Computed values

[PBEsol] rhombohedral Lu2Zn17 in R-3m, No. 166, crystal structure from r2SCAN: Sharvin conductance per unit area through the (0001) plane = 0.407 ×10¹⁵ S/m², Sharvin conductance per unit area through the (10-10) plane = 0.395 ×10¹⁵ S/m², Sharvin conductance per unit area through the (11-20) plane = 0.391 ×10¹⁵ S/m², Sharvin conductance per unit area through the (10-11) plane = 0.403 ×10¹⁵ S/m²
[transition-state theory on ωB97M-V//r2SCAN+rVV10] hydroxylated α-cristobalite SiO2(101) (4.9 single silanols/nm²), reaction O-H* + MoOCl4 → O-MoOCl3* + HCl, cell footprint 1.63 nm², gas pressure set to 10 Pa (remark: r2SCAN+rVV10 missed its lab check on sticking probabilities; a lower path may exist): activation energy for reaction out of the adsorbed state from the Arrhenius equation at 250 °C = 0.78 eV, log10 of the rate constant from the adsorbed state in s⁻¹ at 250 °C = 5.4, log10 of the rate constant of the reverse reaction in s⁻¹ at 250 °C = 6.8, lg of the reactive collision probability at the surface at 250 °C = -3.7
[B3LYP-D4/C-PCM] silicon nitride wet-etch step in which water, aided by H3PO4, cleaves the Si–N bond of Si(NH2)2-NH in the ring cluster model Si(NH2)2NH(SiH2NH)2 in aqueous solution, associative pathway, 3 additional explicit waters, etchant concentration 1 mol/L (remark: this method missed its lab check; another path, with a much lower barrier, may be taken instead; ωB97M-V's Si-N barriers are far below those from measured etch rates): free-energy increase ΔG at 25 °C between the two states identified by ωB97M-V as setting the barrier = 48.2 kJ/mol
[r2SCAN] amorphous InZnO_x (In/Zn = 1/3), O atom (bonded to 4 Zn; 3.99 Å from the defect) at interstitial H (charge +1; as a hydroxyl; nearest metals Zn at 2.3 Å, Zn at 2.3 Å, Zn at 2.5 Å, Zn at 2.5 Å and In at 2.6 Å) (remark: not checked against measurements; a learned potential made the glass; without the cell's charged background, about 0.2 eV higher per unit of positive charge; with the core hole its sign may differ): initial-state O 1s core-level shift (CLS) from the mean O binding energy in the defect-free film = -0.28 eV, initial-state ΔBE(O 1s) vs. the same atom without the defect = -0.01 eV